{"formula": "Th₄GeAsTe₂", "sg": "P2/m, monoclinic", "xc": "r2SCAN+rVV10", "absorption cross section per particle volume (C_abs/V) for a small sphere immersed in water, 400 to 700 nm [μm²/μm³]": 15, "absorption cross section per particle volume (C_abs/V) for a small sphere immersed in water, 700 to 1350 nm [μm²/μm³]": 14}